1. Sc2GaAlO6 (R3), Hf substituting for Sc (site 1 of 2), 1 in 8: AM05 (remark: doubtful) net spin moment of the cell 0.347 μB, largest spin moment on one atom 0.037 μB